Computed values

When Ta10Nb3 (P-1) (at 3 GPa) is calculated with r²SCAN, the maximum distance from Nb to its first-shell neighbors is 2.854 angstrom and the ΔV/V0 is -1.475 %.
We ran HSE on monoclinic NbAlO₄ ([010] axis strained uniaxially by +0.75%) and found that its maximum distance from Nb to its first-shell neighbors is 2.301 angstrom and its mean lateral strain ε_lat is -0.192 %.
We ran r²SCAN on VNb₃O₈ (Pmmm) and found that its maximum distance from Nb to its first-shell neighbors is 2.067 angstrom.
We ran r²SCAN on V₅NbTa₈ (Pm) ([100] axis strained uniaxially by -2%) and found that its maximum distance from Nb to its first-shell neighbors is 2.865 angstrom and its mean lateral strain ε_lat is 0.858 %.
We ran r²SCAN on NbAs₂ (C2/m) ((001) plane strained biaxially by -1.2%) and found that its maximum distance from Nb to its first-shell neighbors is 3.374 angstrom and its lattice strain Δd/d0 of the (001) planes is 0.704 %.
When Ti3Ta2NbGe4 (Amm2) (-2% biaxial strain in the (001) plane) is calculated with r²SCAN, the maximum distance from Nb to its first-shell neighbors is 2.726 angstrom and the lattice strain Δd/d0 of the (001) planes is 1.467 %.
We ran r²SCAN on NbTiSi₄ (F222) ([010] axis strained uniaxially by -2.4%) and found that its maximum distance from Nb to its first-shell neighbors is 2.753 angstrom and its mean lateral strain ε_lat is 0.207 %.
We ran r²SCAN on NbTa₃O₆ (P1̄) ([100] axis strained uniaxially by +2.4%) and found that its maximum distance from Nb to its first-shell neighbors is 2.289 angstrom and its mean lateral strain ε_lat is -0.555 %.